Computed values

compound  space group  system  method  remark  result
Ca2Pt5AuAl4  Cmmm  -  DFT (PBEsol)  without LO-TO splitting  highest zone-center phonon frequency 425 cm⁻¹
CaGeO3 perovskite  Pnma  -2.25% biaxial strain in the (100) plane, other dimensions held  DFT (PBEsol)  -  lowest optical phonon at the zone centre (negative if imaginary) 150.4 cm⁻¹; mean electronic relative permittivity 4.381; long-wavelength refractive index (mean over directions) 2.093
HgZn4SSe4  R3m  -0.5% biaxial strain in the (10-10) plane  MACE-MPA-0 (machine-learned potential)  -  energy relative to the unstrained cell 0.367 meV/atom; mean in-plane stress, positive in tension -0.486 GPa
La2CoNiO6  R-3  -  HSEsol  -  volume 11.0 Å³ per atom
CuAg2C3N3S3  Cm  biaxially strained by +3.6% in the (001) plane, cell otherwise fixed  HSE12s  -  calculated band gap 3.39 eV
Ga7P6As  R3m  -  DFT (PBEsol)  without LO-TO splitting  highest zone-center phonon frequency 383 cm⁻¹
Cu2CdSiSTeSe2  Cm  -  PET-OMat-S (machine-learned potential)  -  shear modulus (Hill average) 23.59 GPa; Young's modulus (Hill average) 62.39 GPa; highest zone-centre vibration of the computed cell 432.6 cm⁻¹; energy of mixing from Cu2CdSiSTe3 and Cu2CdSiSSe3 in the Cm structure 4.985 meV/atom; Poisson's ratio (Hill average) 0.322; longitudinal speed of sound in a polycrystal 4.160 km/s
Al3Y  Pm-3m  in the Mg3Y lattice  rev-vdW-DF2  -  density of states within about 0.2 eV of the Fermi level 0.552 states/eV per atom